Task: estimate the r²SCAN+rVV10 result for tetragonal Ca2OSc2Sn2 (I4/mmm).
Answer: net moment 0.00 μB per atom

Q: What does r²SCAN give for monoclinic LiO6OsPr2 (P21/c) (remark: 4f moments left out)?
A: The net moment is 0.00 μB per atom.